DFT results

Calculations on Zr2H3Se (P-3m1) with GGA-PBEsol yield a volumetric mass density of 5.82 g/cm3, a decomposition energy (negative if stable) of 42 meV atom⁻¹ and a total density of states (TDOS) at E_F of 0.21 per eV per atom. Calculations on Mo3SiC (Cmcm) with r²SCAN yield a volumetric mass density of 8.41 g/cm3, a decomposition energy (negative if stable) of 91 meV atom⁻¹, a crystal binding energy relative to isolated atoms of 6.03 eV/atom and a total density of states (TDOS) at E_F of 0.66 per eV per atom. Calculations on MgNb2Co3Sb3 (Imm2) with r²SCAN yield a volumetric mass density of 7.95 g/cm3, a decomposition energy (negative if stable) of -39 meV atom⁻¹ and a crystal binding energy relative to isolated atoms of 4.42 eV/atom. Calculations on Y4C2F (Imma) with r²SCAN yield a volumetric mass density of 4.98 g/cm3, a decomposition energy (negative if stable) of 39 meV atom⁻¹, a crystal binding energy relative to isolated atoms of 5.85 eV/atom and a total density of states (TDOS) at E_F of 0.40 per eV per atom. Calculations on HfTi5GaBiH2 (P4/mmm) with GGA-PBEsol yield a volumetric mass density of 8.16 g/cm3 and a total density of states (TDOS) at E_F of 1.17 per eV per atom. With r²SCAN, we obtain for RuSiSe (P21/c) a volumetric mass density of 7.00 g/cm3 and a crystal binding energy relative to isolated atoms of 4.92 eV/atom. Calculations on ZnSiO3 (Pnma) with r²SCAN yield a volumetric mass density of 5.69 g/cm3, a decomposition energy (negative if stable) of 229 meV atom⁻¹ and a crystal binding energy relative to isolated atoms of 5.19 eV/atom. When ZnSiO3 (ilmenite, R-3) is measured, the density is 5.253 g/cm³ (X-ray density, powder X-ray diffraction). Calculations on beta-HgS with r2SCAN+rVV10 yield a volumetric mass density of 7.54 g/cm3, a crystal binding energy relative to isolated atoms of 2.11 eV/atom and a total density of states (TDOS) at E_F of 0.004 per eV per atom. Experiment gives it a density of 7.73 g/cm³ (cubic, black, 293 K) and a cohesive energy of 95 kcal/mol (four-coordinate structure). With r²SCAN, we obtain for V2Mn5Co2Al3 (I4mm) a volumetric mass density of 6.12 g/cm3, a decomposition energy (negative if stable) of 16 meV atom⁻¹, a crystal binding energy relative to isolated atoms of 4.17 eV/atom and a total density of states (TDOS) at E_F of 0.40 per eV per atom. With r²SCAN, we obtain for In6MoO12 (R-3) a volumetric mass density of 6.94 g/cm3, a decomposition energy (negative if stable) of 32 meV atom⁻¹ and a crystal binding energy relative to isolated atoms of 4.72 eV/atom. Calculations on Ti6IrNbO16 (C2/m) with r2SCAN+U yield a volumetric mass density of 5.37 g/cm3. With r²SCAN, we obtain for Sc5S4Cl2 (R-3m) a volumetric mass density of 3.29 g/cm3, a decomposition energy (negative if stable) of 18 meV atom⁻¹, a crystal binding energy relative to isolated atoms of 5.29 eV/atom and a total density of states (TDOS) at E_F of 0.67 per eV per atom. Calculations on CuCl2 (Pnma) with r2SCAN+rVV10 yield a volumetric mass density of 3.54 g/cm3, a decomposition energy (negative if stable) of -153 meV atom⁻¹ and a crystal binding energy relative to isolated atoms of 3.05 eV/atom. Experiment gives CuCl2 (C2/m) a density of 3.386 g/cm³ (anhydrous) and a cohesive energy of 2.85 eV per atom (heats of formation). With r2SCAN+rVV10, we obtain for MoO3 (Pmc21) a volumetric mass density of 4.24 g/cm3, a decomposition energy (negative if stable) of 27 meV atom⁻¹ and a crystal binding energy relative to isolated atoms of 5.70 eV/atom. Measurements on MoO3 (Pnma) find a density of 4.7 g/cm³ (298 K). Measurements on MoO3 (orthorhombic, Pnma) find a cohesive energy of 2136 kJ/mol (atomization energy at 0 K). With r²SCAN, we obtain for SiO2 (P4122) a volumetric mass density of 2.33 g/cm3. In the lab, SiO2 (hexagonal) shows a density of 2650 kg/m³ (298 K). Calculations on LiAlW4Si7N16 (R-3m) with r²SCAN yield a volumetric mass density of 6.51 g/cm3, a decomposition energy (negative if stable) of -2 meV atom⁻¹ and a crystal binding energy relative to isolated atoms of 6.19 eV/atom. With r²SCAN, we obtain for TaWReBe (F-43m) a volumetric mass density of 15.97 g/cm3, a decomposition energy (negative if stable) of 638 meV atom⁻¹, a crystal binding energy relative to isolated atoms of 6.55 eV/atom and a total density of states (TDOS) at E_F of 0.83 per eV per atom. Calculations on BeSe (P63/mmc) with r2SCAN+rVV10 yield a volumetric mass density of 4.96 g/cm3, a decomposition energy (negative if stable) of 544 meV atom⁻¹ and a crystal binding energy relative to isolated atoms of 3.69 eV/atom. When BeSe (F-43m) is measured, the cohesive energy is 725 kJ/mol, or 3.76 eV per atom (heats of formation). When BeSe (sphalerite, F-43m) is measured, the density is 4.315 g/cm³. With r²SCAN, we obtain for Ti8C3N2 (C2/m) a volumetric mass density of 4.74 g/cm3, a decomposition energy (negative if stable) of 17 meV atom⁻¹, a crystal binding energy relative to isolated atoms of 6.55 eV/atom and a total density of states (TDOS) at E_F of 0.44 per eV per atom. Calculations on Sc2PS (P4/mmm) with r²SCAN yield a volumetric mass density of 3.49 g/cm3, a decomposition energy (negative if stable) of 1 meV atom⁻¹, a crystal binding energy relative to isolated atoms of 5.55 eV/atom and a total density of states (TDOS) at E_F of 0.34 per eV per atom. Calculations on ZnGaAsS (R3m) with r2SCAN+rVV10 yield a volumetric mass density of 4.78 g/cm3, a decomposition energy (negative if stable) of 36 meV atom⁻¹ and a crystal binding energy relative to isolated atoms of 3.38 eV/atom. With r2SCAN+rVV10, we obtain for VW2B6 (R-3m) a volumetric mass density of 10.16 g/cm3, a decomposition energy (negative if stable) of 8 meV atom⁻¹, a crystal binding energy relative to isolated atoms of 7.12 eV/atom and a total density of states (TDOS) at E_F of 0.27 per eV per atom. Calculations on TaVCS2 (Pnma) with r²SCAN yield a volumetric mass density of 6.58 g/cm3, a decomposition energy (negative if stable) of 127 meV atom⁻¹, a crystal binding energy relative to isolated atoms of 6.18 eV/atom and a total density of states (TDOS) at E_F of 0.25 per eV per atom. With r²SCAN, we obtain for Ca2SmRh (P3m1) a volumetric mass density of 4.11 g/cm3, a decomposition energy (negative if stable) of 102 meV atom⁻¹ and a total density of states (TDOS) at E_F of 0.69 per eV per atom.